{"compound": "SiOCN (amorphous, 11 at% H, model formula Si40O40N18C10H14)", "system": "one CO2 molecule", "method": "PBE0-D3(BJ) on r2SCAN+rVV10 geometries", "remark": "not checked against measurements; the glass is a bond-switching model; for the intact gas, which may also react with the glass", "overall permeation barrier along the optimal minimum-energy path (MEP) through the glass, referenced to the isolated gas species (5-cell median) [eV]": 0.68, "5-cell median of the bottleneck energy on the easiest diffusion path through the glass, relative to the most stable site [eV]": 1.20}
{"compound": "FSG (SiOF) with 7 at.% F (modeled as Si36F8O68)", "system": "one Kr atom, diffusion bottleneck of a single cell, in an Si7O7 ring, centered 2.02 Å from the closest atom of the guest-free glass, closest contact d(Kr–O) = 2.79 Å", "method": "PBE0-D3(BJ) on r2SCAN+rVV10 geometries", "remark": "not checked against measurements; the glass is a bond-switching model", "permeation barrier (highest point on the lowest-barrier path through the glass, relative to the free gas) [eV]": 1.31, "bottleneck energy of the easiest diffusion path through the glass, relative to the most stable site [eV]": 1.59}
{"compound": "amorphous hydrogenated silicon carbide (a-SiC:H) containing 42 at.% hydrogen (Si40C44H60 model)", "system": "one CH4 molecule, closest guest–host pair H···H at 1.73 Å, in one cell's bottleneck centred 1.1 Å from the nearest atom of the glass without the guest", "method": "r2SCAN on r2SCAN+rVV10 geometries", "remark": "not checked against measurements; the glass is a bond-switching model", "permeation barrier (highest point on the lowest-barrier path through the glass, relative to the free gas) [eV]": 3.04, "bottleneck energy of the easiest diffusion path through the glass, relative to the most stable site [eV]": 2.34}
{"compound": "amorphous SiOₓ with x = 1.5 (modelled as Si44O66)", "system": "one H2O molecule, at one cell's bottleneck, in a ring of 7 Si and 5 O atoms, centred 2.29 Å from the nearest atom of the undisturbed glass, closest contact H to O 1.67 Å", "method": "rev-vdW-DF2 on r2SCAN+rVV10 geometries", "remark": "not checked against measurements; the glass is a bond-switching model", "permeation barrier (highest point on the lowest-barrier path through the glass, relative to the free gas) [eV]": 0.37, "bottleneck energy of the easiest diffusion path through the glass, relative to the most stable site [eV]": 0.95}
{"compound": "amorphous Ta2O5 network", "system": "one H2 molecule, diffusion bottleneck of a single cell, in an Ta5O5 ring, centered 1.69 Å from the closest atom of the guest-free glass, closest contact d(H–O) = 1.92 Å", "method": "PBE0-D3(BJ) on r2SCAN+rVV10 geometries", "remark": "not checked against measurements; a learned potential made the glass", "permeation barrier (highest point on the lowest-barrier path through the glass, relative to the free gas) [eV]": 1.48, "bottleneck energy of the easiest diffusion path through the glass, relative to the most stable site [eV]": 1.47}
{"compound": "low-k organosilicate glass (SiCOH) with a 2:3 CH3:Si ratio (Si27C18O45H54 supercell)", "system": "one HF molecule, closest guest–host pair H···H at 1.87 Å, in one cell's bottleneck centred 2.19 Å from the nearest atom of the glass without the guest", "method": "PBE0-D3(BJ) on r2SCAN+rVV10 geometries", "remark": "not checked against measurements; the glass is a bond-switching model; a lower path may be missing", "permeation barrier (highest point on the lowest-barrier path through the glass, relative to the free gas) [eV]": -0.16, "bottleneck energy of the easiest diffusion path through the glass, relative to the most stable site [eV]": 0.33}
{"compound": "amorphous Al2SiO5", "system": "one H2 molecule", "method": "r2SCAN on r2SCAN+rVV10 geometries", "remark": "not checked against measurements; a learned potential made the glass", "overall permeation barrier along the optimal minimum-energy path (MEP) through the glass, referenced to the isolated gas species (5-cell median) [eV]": 1.38}
{"compound": "amorphous SiO2 network", "system": "one H2 molecule", "method": "r2SCAN+rVV10", "remark": "a learned potential made the glass; in some cells one of the path's saddles is unconfirmed, so the barrier may be too low", "overall permeation barrier along the optimal minimum-energy path (MEP) through the glass, referenced to the isolated gas species (5-cell median) [eV]": 0.27, "permeation barrier height ΔE‡ + ΔZPE (highest point of the easiest path through the glass minus the free gas, median of 5 cells) [eV]": 0.37, "5-cell median of the bottleneck energy on the easiest diffusion path through the glass, relative to the most stable site [eV]": 0.39, "migration energy Em including zero-point energy (highest point of the easiest path across the glass, relative to the most stable site, 5-cell median) [eV]": 0.45}
{"compound": "amorphous hydrogenated silicon carbonitride (a-SiCN:H) containing 39 at.% hydrogen (Si36N22C28H54 model)", "system": "one Ar atom", "method": "PBE0-D3(BJ) on r2SCAN+rVV10 geometries", "remark": "not checked against measurements; the glass is a bond-switching model; in some cells the top is approximate, as no saddle converged", "overall permeation barrier along the optimal minimum-energy path (MEP) through the glass, referenced to the isolated gas species (5-cell median) [eV]": 0.58, "5-cell median of the bottleneck energy on the easiest diffusion path through the glass, relative to the most stable site [eV]": 0.70}
{"compound": "amorphous Al3O3N network", "system": "one Ar atom", "method": "r2SCAN on r2SCAN+rVV10 geometries", "remark": "not checked against measurements; a learned potential made the glass; in some cells one of the path's saddles is unconfirmed, so the barrier may be too low, or a lower path may be missing", "overall permeation barrier along the optimal minimum-energy path (MEP) through the glass, referenced to the isolated gas species (5-cell median) [eV]": 5.88, "5-cell median of the bottleneck energy on the easiest diffusion path through the glass, relative to the most stable site [eV]": 3.45}
{"compound": "a-BN (sp²)", "system": "one Xe atom", "method": "PBE0-D3(BJ) on r2SCAN+rVV10 geometries", "remark": "not checked against measurements; the glass is a bond-switching model", "overall permeation barrier along the optimal minimum-energy path (MEP) through the glass, referenced to the isolated gas species (5-cell median) [eV]": 4.28, "5-cell median of the bottleneck energy on the easiest diffusion path through the glass, relative to the most stable site [eV]": 4.43}
{"compound": "Si32P4O74 supercell representing PSG with Si/P = 8", "system": "one triplet O2 molecule, at the diffusion bottleneck of one model cell, within a ring of 9 silicon, 1 phosphorus and 10 oxygen atoms, centred 2.06 Å from the nearest atom of the undistorted glass, with a closest contact of 2.51 Å between O and O", "method": "rev-vdW-DF2 on r2SCAN+rVV10 geometries", "remark": "not checked against measurements; the glass is a bond-switching model; the search can miss sites where the gas takes an electron or reacts", "permeation barrier (highest point on the lowest-barrier path through the glass, relative to the free gas) [eV]": 0.76, "bottleneck energy of the easiest diffusion path through the glass, relative to the most stable site [eV]": 0.93}
{"compound": "amorphous AlN network", "system": "one He atom", "method": "r2SCAN+rVV10", "remark": "not checked against measurements; a learned potential made the glass; in some cells counted from a lower form of the glass", "overall permeation barrier along the optimal minimum-energy path (MEP) through the glass, referenced to the isolated gas species (5-cell median) [eV]": 2.44, "permeation barrier height ΔE‡ + ΔZPE (highest point of the easiest path through the glass minus the free gas, median of 5 cells) [eV]": 2.53, "5-cell median of the bottleneck energy on the easiest diffusion path through the glass, relative to the most stable site [eV]": 1.86, "migration energy Em including zero-point energy (highest point of the easiest path across the glass, relative to the most stable site, 5-cell median) [eV]": 1.89}
{"compound": "amorphous GeS2 network", "system": "one He atom", "method": "r2SCAN on r2SCAN+rVV10 geometries", "remark": "not checked against measurements; a learned potential made the glass; in some cells a lower path may be missing", "overall permeation barrier along the optimal minimum-energy path (MEP) through the glass, referenced to the isolated gas species (5-cell median) [eV]": 0.29, "5-cell median of the bottleneck energy on the easiest diffusion path through the glass, relative to the most stable site [eV]": 0.28}
{"compound": "amorphous Al2O3 network", "system": "one Ar atom, diffusion bottleneck of a single cell, in an Al5O5 ring, centered 1.87 Å from the closest atom of the guest-free glass, closest contact d(Ar–O) = 2.41 Å", "method": "PBE0-D3(BJ) on r2SCAN+rVV10 geometries", "remark": "not checked against measurements; a learned potential made the glass; bonds of the glass change", "permeation barrier (highest point on the lowest-barrier path through the glass, relative to the free gas) [eV]": 5.01, "bottleneck energy of the easiest diffusion path through the glass, relative to the most stable site [eV]": 4.24}
{"compound": "OSG (SiCOH) with a Si-CH2-Si to Si-O-Si ratio of 1:3 (Si32C16O48H32 cell)", "system": "one Ne atom, site: bottleneck of one cell, ring atoms: 9 Si, 3 C, 6 O, center to nearest atom of undisturbed glass: 1 Å, closest contact: Ne–H 2.08 Å", "method": "r2SCAN+rVV10", "remark": "not checked against measurements; the glass is a bond-switching model", "permeation barrier (highest point on the lowest-barrier path through the glass, relative to the free gas) [eV]": 0.44, "bottleneck energy of the easiest diffusion path through the glass, relative to the most stable site [eV]": 0.59, "change in the permeation barrier due to zero-point motion [eV]": 0.02}
{"compound": "a-SiN:H ([H] = 20 at.%, cell composition Si44N62H26)", "system": "one N2 molecule", "method": "PBE0-D3(BJ) on r2SCAN+rVV10 geometries", "remark": "not checked against measurements; the glass is a bond-switching model; for the intact gas, which may also react with the glass", "overall permeation barrier along the optimal minimum-energy path (MEP) through the glass, referenced to the isolated gas species (5-cell median) [eV]": 2.83, "5-cell median of the bottleneck energy on the easiest diffusion path through the glass, relative to the most stable site [eV]": 2.46}
{"compound": "amorphous hydrogenated silicon carbonitride (a-SiCN:H) containing 21 at.% hydrogen (Si46N32C26H28 model)", "system": "one H2 molecule", "method": "PBE0-D3(BJ) on r2SCAN+rVV10 geometries", "remark": "not checked against measurements; the glass is a bond-switching model; for the intact gas, which may also react with the glass", "overall permeation barrier along the optimal minimum-energy path (MEP) through the glass, referenced to the isolated gas species (5-cell median) [eV]": 0.71, "5-cell median of the bottleneck energy on the easiest diffusion path through the glass, relative to the most stable site [eV]": 0.88}
{"compound": "amorphous Si28B6P4O75 (BPSG, 3 B : 2 P : 14 Si)", "system": "one CH4 molecule, at the bottleneck of one simulation cell, in a ring of 4 Si, 1 B, 2 P and 7 O atoms, centered 1.94 Å from the nearest atom of the unperturbed glass, shortest contact H–O 2.14 Å", "method": "PBE0-D3(BJ) on r2SCAN+rVV10 geometries", "remark": "not checked against measurements; the glass is a bond-switching model", "permeation barrier (highest point on the lowest-barrier path through the glass, relative to the free gas) [eV]": 2.10, "bottleneck energy of the easiest diffusion path through the glass, relative to the most stable site [eV]": 2.40}
{"compound": "low-k organosilicate glass (SiCOH) with a 1:3 CH3:Si ratio (Si30C10O55H30 supercell)", "system": "one N2 molecule, one amorphous cell, at the diffusion path's bottleneck, nearest atom 1.79 Å from its center in the gas-free matrix, minimum penetrant–matrix distance N–H 2.48 Å", "method": "rev-vdW-DF2 on r2SCAN+rVV10 geometries", "remark": "not checked against measurements; the glass is a bond-switching model; what the saddle joins is unconfirmed; the top is approximate, as no saddle converged", "permeation barrier (highest point on the lowest-barrier path through the glass, relative to the free gas) [eV]": 0.07, "bottleneck energy of the easiest diffusion path through the glass, relative to the most stable site [eV]": 0.29}
{"compound": "amorphous HfSiO4", "system": "one H2 molecule, at one cell's bottleneck, in a ring of 3 Hf, 2 Si and 5 O atoms, centred 2.06 Å from the nearest atom of the undisturbed glass, closest contact H to O 2.22 Å", "method": "rev-vdW-DF2 on r2SCAN+rVV10 geometries", "remark": "not checked against measurements; a learned potential made the glass; the top is approximate, as no saddle converged", "permeation barrier (highest point on the lowest-barrier path through the glass, relative to the free gas) [eV]": 0.63, "bottleneck energy of the easiest diffusion path through the glass, relative to the most stable site [eV]": 0.74}
{"compound": "amorphous silicon oxycarbide with 9% C and no H (modelled as Si42C10O64)", "system": "one CO2 molecule, at one cell's bottleneck, centred 2.83 Å from the nearest atom of the undisturbed glass, closest contact C to O 2.84 Å", "method": "rev-vdW-DF2 on r2SCAN+rVV10 geometries", "remark": "not checked against measurements; the glass is a bond-switching model; for the intact gas, which may also react with the glass; one of the path's saddles is unconfirmed, so the barrier may be too low", "permeation barrier (highest point on the lowest-barrier path through the glass, relative to the free gas) [eV]": -0.20, "bottleneck energy of the easiest diffusion path through the glass, relative to the most stable site [eV]": 0.16}
{"compound": "amorphous Si2N2O network", "system": "one He atom, single-cell bottleneck in a ring containing 7 silicon, 6 nitrogen and 1 oxygen atoms, center-to-nearest-atom distance 1.91 Å in the pristine glass, closest approach 2.04 Å between He and O", "method": "r2SCAN on r2SCAN+rVV10 geometries", "remark": "not checked against measurements; a learned potential made the glass", "permeation barrier (highest point on the lowest-barrier path through the glass, relative to the free gas) [eV]": 0.98, "bottleneck energy of the easiest diffusion path through the glass, relative to the most stable site [eV]": 0.85}
{"compound": "organosilicate glass (SiCOH) with one methyl group to each Si (modelled as Si22C22O33H66)", "system": "one H2O molecule, at one cell's bottleneck, centred 1.71 Å from the nearest atom of the undisturbed glass, closest contact H to O 1.87 Å", "method": "PBE0-D3(BJ) on r2SCAN+rVV10 geometries", "remark": "not checked against measurements; the glass is a bond-switching model; a lower path may be missing", "permeation barrier (highest point on the lowest-barrier path through the glass, relative to the free gas) [eV]": -0.07, "bottleneck energy of the easiest diffusion path through the glass, relative to the most stable site [eV]": 0.43}
{"compound": "amorphous HfO2 network", "system": "one Kr atom, diffusion bottleneck of a single cell, in an Hf6O6 ring, centered 0.78 Å from the closest atom of the guest-free glass, closest contact d(Kr–O) = 2.44 Å", "method": "r2SCAN on r2SCAN+rVV10 geometries", "remark": "not checked against measurements; a learned potential made the glass; bonds of the glass change; a lower path may be missing", "permeation barrier (highest point on the lowest-barrier path through the glass, relative to the free gas) [eV]": 6.72, "bottleneck energy of the easiest diffusion path through the glass, relative to the most stable site [eV]": 4.06}
{"compound": "amorphous Si40O70 cell representing SiOₓ at x = 1.75", "system": "one H2O molecule, diffusion bottleneck of a single cell, in an Si7O6 ring, centered 2.37 Å from the closest atom of the guest-free glass, closest contact d(H–O) = 1.94 Å", "method": "r2SCAN on r2SCAN+rVV10 geometries", "remark": "not checked against measurements; the glass is a bond-switching model", "permeation barrier (highest point on the lowest-barrier path through the glass, relative to the free gas) [eV]": 0.14, "bottleneck energy of the easiest diffusion path through the glass, relative to the most stable site [eV]": 0.58}